When the O-site F dopant in low-density a-InGaZnO4 (5.24 g/cc) (O site, originally CN = 3 with r(O–Ga) = 1.84, 1.84 Å and r(O–Zn) = 2.04 Å) is calculated with HSE06 (relaxed in HSE06) (remark: a learned potential made the glass; not checked against measurements; one site in one model), the ΔE for filling V_O with ½F2 (q = 0 → +1, EF = E_CBM, negative if favorable) is -3.68 eV and the ΔE for filling V_O with ½F2 (q = +2 → +1, EF = E_CBM, negative if favorable) is -4.70 eV.